When an Al atom (bonded to O and 2 C, and to F of the surface) of intact adsorbed AlMe2(OiPr) on β-Si3N4(0001) slab with 6.0 F and 6.0 NH per nm² on its surface (adsorbate coverage of 0.67 per nm²) is calculated with PBEsol ΔSCF on r2SCAN+rVV10 geometries (remark: its lab check passed, but had no case like this; its calibration, in a metal, may not carry over; at best metastable, as a reacted form is lower), the core-level Al 2p3/2 binding energy (from the vacuum level of the adsorbate-free surface, calibrated to one measured line) is 78.37 eV.
When a surface Al atom (bonded to 7 Al, and to Si of the adsorbate; 0.3 Å above the adsorbate-free surface's top heavy atom) beside the adsorbed product of the step SiHMe3 → SiMe3* + H* on clean Al(111) (adsorbate coverage of 0.91 per nm²) is calculated with PBEsol ΔSCF on r2SCAN+rVV10 geometries (remark: its lab check passed, but had no case like this; the product may have lower forms), the core-level Al 2p3/2 binding energy (from the Fermi level, calibrated to one measured line) is 72.63 eV and the core-level Al 2p3/2 binding-energy shift (relative to the substrate's own line) is -0.01 eV.
We ran PBEsol ΔSCF on r2SCAN+rVV10 geometries on an Al atom (in C2H6Al; bonded to 2 C, and to 2 O of the surface) of reacted AlMe3 (split into C2H6Al (on O) and C2H6 (with CH3 from the slab, with no bond to the surface)) on α-cristobalite SiO2(101) with 4.9 OCH3 per nm² (coverage 0.61 per nm²) (remark: its lab check passed, but had no case like this; its calibration, in a metal, may not carry over; other products may be lower) and found that its core-level Al 2p3/2 binding energy (from the vacuum level of the adsorbate-free surface, calibrated to one measured line) is 77.71 eV.